body-centered cubic sodium by PBE+SOC -> electronic density of states near the Fermi level (within about 0.2 eV) 0.451 states/eV per atom, ⟨v_F⟩ 10.83 10⁵ m/s
SrFe2HfO6 (P4/mmm) by DFT-PBEsol -> electronic density of states near the Fermi level (within about 0.2 eV) 0.523 states/eV per atom, electron spin polarization in an energy window around E_F -60.46 %, maximum spin magnetic moment on a single atom 2.058 μ_B
ZrVSe₂Te₂, sheet, +1.6% biaxial strain in its plane by PW91 -> electronic density of states near the Fermi level (within about 0.2 eV) 0.583 states/eV per atom, electron spin polarization in an energy window around E_F 70.17 %, maximum spin magnetic moment on a single atom 1.308 μ_B
trigonal ReSTe (P3̄m1, No. 164) by DFT (LDA) -> electronic density of states near the Fermi level (within about 0.2 eV) 0.663 states/eV per atom
C54 titanium disilicide, +2.25% uniaxial strain along [010] by revPBE -> electronic density of states near the Fermi level (within about 0.2 eV) 0.368 states/eV per atom
Pd3Au (Pm-3m), on the lattice of Cu3Au by DFT-PBEsol (remark: doubtful) -> electronic density of states near the Fermi level (within about 0.2 eV) 1.086 states/eV per atom
CoTi (Pm-3m) by AM05 -> electronic density of states near the Fermi level (within about 0.2 eV) 1.361 states/eV per atom, ⟨v_F⟩ 3.179 10⁵ m/s, maximum spin magnetic moment on a single atom 0.001 μ_B
Sr2RuSnO6 (I4/m) by DFT-PBE -> electronic density of states near the Fermi level (within about 0.2 eV) 0.494 states/eV per atom, electron spin polarization in an energy window around E_F -99.92 %, maximum spin magnetic moment on a single atom 1.402 μ_B
tetragonal Sr₂TiRuO₆ (P4/mmm, No. 123), at 4.5 GPa by DFT (LDA) -> electronic density of states near the Fermi level (within about 0.2 eV) 0.380 states/eV per atom, electron spin polarization in an energy window around E_F 14.54 %, maximum spin magnetic moment on a single atom 0.345 μ_B
cubic Y₃ScCu₄ (Im3̄m, No. 229), +3% biaxial strain in the (001) plane, other dimensions held by DFT (r2SCAN) -> electronic density of states near the Fermi level (within about 0.2 eV) 0.624 states/eV per atom, ΔE vs. the undeformed cell 18.41 meV atom⁻¹, average of the two in-plane principal stresses (tension taken as positive) 4.735 GPa
orthorhombic Ti₃MoSi₃Ge (Pmm2, No. 25), +2.4% biaxial strain in the (001) plane, other dimensions held by DFT-PBEsol -> electronic density of states near the Fermi level (within about 0.2 eV) 0.631 states/eV per atom, ΔE vs. the undeformed cell 13.94 meV atom⁻¹, average of the two in-plane principal stresses (tension taken as positive) 6.756 GPa
orthorhombic TaVCN (Pmm2, No. 25), +0.75% uniaxial strain along [100] by rSCAN -> electronic density of states near the Fermi level (within about 0.2 eV) 0.644 states/eV per atom
SnPtSe4 (C2/m) by DFT (LDA) -> electronic density of states near the Fermi level (within about 0.2 eV) 0.151 states/eV per atom
L10 NiZn (P4/mmm), -1.6% biaxial strain in the (001) plane by DFT-PBE -> electronic density of states near the Fermi level (within about 0.2 eV) 0.335 states/eV per atom, ⟨v_F⟩ 7.037 10⁵ m/s, ΔE vs. the undeformed cell 2.282 meV atom⁻¹, average of the two in-plane principal stresses (tension taken as positive) -1.871 GPa
hexagonal NbWCo₆ (P6̄m2, No. 187), -1.2% biaxial strain in the (0001) plane by LDA (VWN) -> electronic density of states near the Fermi level (within about 0.2 eV) 0.956 states/eV per atom
alpha-titanium by PBE+rVV10L -> electronic density of states near the Fermi level (within about 0.2 eV) 1.089 states/eV per atom, ΔE vs. BCC -108.0 meV atom⁻¹
hexagonal Pt₃Pd₃GeSi₂ (P6̄2m, No. 189) by RPBE -> electronic density of states near the Fermi level (within about 0.2 eV) 0.193 states/eV per atom
orthorhombic GaAl₃P₄ (Pmm2, No. 25) by DFT (LDA) -> electronic density of states near the Fermi level (within about 0.2 eV) 0.184 states/eV per atom
Mn2Fe5Pt (Amm2), on the lattice of Mn2Fe5Ni by DFT-PBEsol -> electronic density of states near the Fermi level (within about 0.2 eV) 1.461 states/eV per atom, electron spin polarization in an energy window around E_F 8.23 %, maximum spin magnetic moment on a single atom 2.158 μ_B
Co2InBi (P21), at 4 GPa by PW91 (remark: doubtful) -> electronic density of states near the Fermi level (within about 0.2 eV) 0.696 states/eV per atom
tetragonal TaTiNb₂Cu₄ (P4mm, No. 99) by LDA (VWN) -> electronic density of states near the Fermi level (within about 0.2 eV) 0.803 states/eV per atom
rhombohedral CoPSe₃ (R3̄, No. 148) by DFT (LDA) -> electronic density of states near the Fermi level (within about 0.2 eV) 0.359 states/eV per atom
cubic LaYTi₂O₆ (Fm3̄m, No. 225) by DFT-PBE -> electronic density of states near the Fermi level (within about 0.2 eV) 0.352 states/eV per atom
trigonal GeSi₃C₃Sn (P3m1, No. 156), -1% uniaxial strain along [1-100] by GFN1-xTB (tight binding) -> electronic density of states near the Fermi level (within about 0.2 eV) 0.135 states/eV per atom, ΔE vs. the undeformed cell 1.173 meV atom⁻¹, uniaxial stress (+ tensile, − compressive) -1.855 GPa